tetragonal (P42/nmc) Hf0.5Zr0.5O2 with La on 12.5% of the cation sites and compensating vacancies on 3.12% of the O sites, clamped to the polar phase's (001) plane at -2% biaxial strain, in its own lowest orientation, one quasi-random Hf14Zr14La4O62 cell | HSE06 on r²SCAN+rVV10 geometries (remark: not checked against measurements; the tetragonal cell is distorted, and is tetragonal only on average) | calculated energy band gap (counting any defect levels): 5.5 eV
orthorhombic Pca2_1 HfO2 with Al and Sc on 6.25% and 6.25% of the cation sites and compensating V_O on 3.12% of the O sites, no applied stress, one SQS realization with cell contents Hf28Al2Sc2O62 | hybrid DFT (HSE06) (remark: not checked against measurements; the polar phase is strongly distorted) | calculated energy band gap (counting any defect levels): 5.8 eV
polar orthorhombic (Pca2_1) Hf0.5Zr0.5O2, Si on 6.25% of cation sites, uncompensated O vacancies on 3.12% of O sites, no applied stress, one SQS realization with cell contents Hf15Zr15Si2O62 | hybrid DFT (HSE06) (remark: not checked against measurements; the polar phase is strongly distorted) | calculated energy band gap (counting any defect levels): 2.2 eV
monoclinic HfO2 of space group P21/c doped with Al (12.5% of cation sites) and Ce (6.25% of cation sites), compensated by vacancies on 3.12% of O sites, no applied stress, one SQS realization with cell contents Hf26Al4Ce2O62 | HSE06 on r²SCAN+rVV10 geometries (remark: not checked against measurements) | calculated energy band gap (counting any defect levels): 3.6 eV
w-Al0.75Sc0.25N with 6.25% Zr and 2.08% compensating vacancies on the cation sublattice, (0001) layer biaxially strained by +3%, one Al32Sc12Zr3N48 quasirandom cell, no configurational averaging | DFT (PBEsol) (remark: the same calculation in HSE06 missed its lab check) | calculated energy band gap (counting any defect levels): 2.2 eV
HfO2 in the centrosymmetric orthorhombic Pbcn structure with niobium substituting for 12.5% of the cations and nitrogen for 6.25% of the anions, no applied stress, one SQS realization with cell contents Hf28Nb4O60N4 | HSE06 on r²SCAN+rVV10 geometries (remark: not checked against measurements) | calculated energy band gap (counting any defect levels): 4.4 eV
Sc-doped tetragonal (P42/nmc) Hf0.5Zr0.5O2 with Sc on 6.25% of cation sites and compensating vacancies on 1.56% of O sites, polar-phase (111) in-plane lattice, ε∥ = 0%, this phase in its lowest-energy epitaxial orientation, single quasirandom Hf15Zr15Sc2O63 supercell | DFT (LDA) (remark: not checked against measurements) | calculated energy band gap (counting any defect levels): 4.1 eV
Y-substituted Pbca ZrO2 (antipolar orthorhombic), Y/(all cations) = 6.25%, compensating O vacancy site fraction = 1.56%, polar-phase (001) in-plane lattice, ε∥ = +1%, this phase in its lowest-energy epitaxial orientation, single quasirandom Zr30Y2O63 supercell | DFT (LDA) (remark: not checked against measurements) | calculated energy band gap (counting any defect levels): 3.4 eV
monoclinic P21/c phase of HfO2 with 3.12% uncompensated vacancies on the O sublattice, sharing the in-plane lattice of the polar phase's (001) film at 0% biaxial strain, in the orientation where its own energy is lowest, Hf32O62 computational cell | r²SCAN+rVV10 (remark: not checked against measurements) | calculated energy band gap (counting any defect levels): 1.4 eV
w-ZnO with 2.08% Ti and 2.08% compensating vacancies on the cation sublattice, no applied stress, one SQS realization with cell contents Zn46TiO48 | HSE06 on r²SCAN+rVV10 geometries (remark: this method missed its lab check) | calculated energy band gap (counting any defect levels): 2.5 eV
wz-AlN with a cation-site Lu concentration of 50%, zero stress, single Al24Lu24N48 SQS, homogeneous polarization switching via the nonpolar h-BN-like phase | HSE06 on r²SCAN+rVV10 geometries | calculated energy band gap (at the transition state): 2.2 eV
Hf0.5Zr0.5O2 with the monoclinic P21/c structure, Gd acceptors on 12.5% of the cation sublattice, O-site vacancies (3.12%) providing charge compensation, no applied stress, one SQS realization with cell contents Hf14Zr14Gd4O62 | HSE06 on r²SCAN+rVV10 geometries (remark: not checked against measurements; 4f levels left out) | calculated energy band gap (counting any defect levels): 5.2 eV
Ti-doped polar orthorhombic HfO2 (Pca2₁) with Ti on 12.5% of cation sites, (111) layer biaxially strained by +2%, one Hf28Ti4O64 quasirandom cell, no configurational averaging | r²SCAN+rVV10 (remark: not checked against measurements) | calculated energy band gap (counting any defect levels): 3.3 eV
polar orthorhombic (Pca2_1) Hf0.5Zr0.5O2, Si on 3.12% of cation sites, uncompensated O vacancies on 1.56% of O sites, 0 GPa, one Zr16Hf15SiO63 quasirandom supercell, lowest of the unconstrained ferroelectric switching paths found, 32 formula units | HSE06 on r²SCAN+rVV10 geometries (remark: the saddle is unconfirmed) | calculated energy band gap (at the transition state): 3.3 eV
polar o-HfO2 with 6.25% of the cations replaced by Mn and 3.12% of the O sites left vacant as compensation, no applied stress, one SQS realization with cell contents Hf30Mn2O62 | HSE06 on r²SCAN+rVV10 geometries (remark: not checked against measurements) | calculated energy band gap (counting any defect levels): 3.6 eV
ZrO2 with the monoclinic P21/c structure, Ga acceptors on 6.25% of the cation sublattice, O-site vacancies (1.56%) providing charge compensation, polar-phase (001) in-plane lattice, ε∥ = -3%, this phase in its lowest-energy epitaxial orientation, single quasirandom Zr30Ga2O63 supercell | r²SCAN+rVV10 (remark: not checked against measurements) | calculated energy band gap (counting any defect levels): 4.0 eV
tetragonal (P42/nmc) Hf0.5Zr0.5O2 with Sc on 6.25% of the cation sites, compensating vacancies on 1.56% of the O sites and uncompensated vacancies on 3.12% of the O sites, stress-free, one quasi-random Hf15Zr15Sc2O61 cell | HSE06 on r²SCAN+rVV10 geometries (remark: not checked against measurements) | calculated energy band gap (counting any defect levels): 1.8 eV
α-PbO2-type TiO2 with 1 Sc for Ti and 1 Ta for Ti in 8 formula units, lowest arrangement found, stress-free, space group C2 | HSE06 on r²SCAN+rVV10 geometries (remark: not checked against measurements; the α-PbO2-type cell's phonons weren't tested) | calculated energy band gap: 4.4 eV
rutile-phase TiO2, (100) film clamped to the lattice of SnO2, space group Pnn2 | DD-PBE0 on r²SCAN+rVV10 geometries (remark: not checked against measurements) | calculated energy band gap: 3.5 eV
(Zn, V)-codoped w-AlN with Zn on 25% and V on 12.5% of cation sites, 0 GPa, one Al30Zn12V6N48 quasirandom supercell, lowest of the unconstrained ferroelectric switching paths found, 48 formula units | HSE06 on r²SCAN+rVV10 geometries | calculated energy band gap (at the transition state): 1.1 eV
oxygen-deficient Zn-doped rutile TiO2 (2 Ti-site Zn and 2 O vacancies in 8 f.u.), stress-free P1 structure, lowest-energy arrangement identified | HSE06 on r²SCAN+rVV10 geometries (remark: not checked against measurements; the rutile cell is probably only metastable) | calculated energy band gap: 4.1 eV
(Ga, Y)-codoped w-AlN with Ga on 12.5% and Y on 12.5% of cation sites, no applied stress, one SQS realization with cell contents Al36Ga6Y6N48 | DFT (PBEsol) (remark: the same calculation in HSE06 missed its lab check) | calculated energy band gap (counting any defect levels): 3.0 eV
rutile-phase TiO2, P42/mnm phase, (001) film, biaxial strain of -0.5% | DD-PBE0 on r²SCAN+rVV10 geometries (remark: not checked against measurements) | calculated energy band gap: 3.0 eV
Pca2₁ Hf0.5Zr0.5O2 with Y on 6.25% and Ta on 6.25% of the cation sites, no applied stress, one SQS realization with cell contents Hf14Zr14Y2Ta2O64 | DFT (LDA) (remark: not checked against measurements) | calculated energy band gap (counting any defect levels): 3.7 eV
monoclinic (P21/c) Hf0.5Zr0.5O2 with Al on 12.5% of the cation sites, Ge on 6.25% of the cation sites and compensating vacancies on 3.12% of the O sites, stress-free, one quasi-random Hf13Zr13Al4Ge2O62 cell | hybrid DFT (HSE06) (remark: not checked against measurements) | calculated energy band gap (counting any defect levels): 5.2 eV
orthorhombic Pca2_1 HfO2 with La and Si on 6.25% and 3.12% of the cation sites and compensating V_O on 1.56% of the O sites, no applied stress, one SQS realization with cell contents Hf29La2SiO63 | hybrid DFT (HSE06) (remark: not checked against measurements; a more distorted form of the stress-free polar phase is lower) | calculated energy band gap (counting any defect levels): 5.7 eV
Ga-doped tetragonal (P42/nmc) Hf0.5Zr0.5O2 with Ga on 6.25% of cation sites and compensating vacancies on 1.56% of O sites, polar-phase (001) in-plane lattice, ε∥ = -2%, this phase in its lowest-energy epitaxial orientation, single quasirandom Hf15Zr15Ga2O63 supercell | DFT (LDA) (remark: not checked against measurements; the tetragonal cell is distorted, and is tetragonal only on average) | calculated energy band gap (counting any defect levels): 4.1 eV
(Mg, Zr)-codoped w-AlN with Mg on 12.5% and Zr on 12.5% of cation sites, 0 GPa, one Al36Mg6Zr6N48 quasirandom supercell, lowest of the unconstrained ferroelectric switching paths found, 48 formula units | HSE06 on r²SCAN+rVV10 geometries | calculated energy band gap (at the transition state): 3.3 eV
rock salt GaN with Mg on 25% of the cation sites and Ta on 12.5% of the cation sites, stress-free, one quasi-random Ga30Mg12Ta6N48 cell | DFT (LDA) (remark: the same calculation in HSE06 missed its lab check) | calculated energy band gap (counting any defect levels): 1.8 eV
rutile-phase TiO2 containing 2 Sc and 1 Mo in place of Ti atoms per 8 formula units, lowest-energy configuration found, zero stress, space group Imm2 | DFT (PBEsol) (remark: not checked against measurements) | calculated energy band gap: 2.0 eV
polar orthorhombic (Pca21) Hf0.5Zr0.5O2 with La on 6.25% of the cation sites and compensating vacancies on 1.56% of the O sites, (001) film at 0% biaxial strain, one quasi-random Hf15Zr15La2O63 cell, uniform polarization reversal through the tetragonal structure | HSE06 on r²SCAN+rVV10 geometries (remark: the tetragonal structure is distorted) | calculated energy band gap (at the transition state): 5.1 eV
ZrO2:(Al,F) in the polar Pca2₁ phase, 6.25% cation-site Al and 3.12% anion-site F, 0 GPa, one Zr30Al2O62F2 quasirandom supercell, spatially uniform +P to −P switching, cross-plane oxygen motion through Pbcm | HSE06 on r²SCAN+rVV10 geometries | calculated energy band gap (at the transition state): 5.5 eV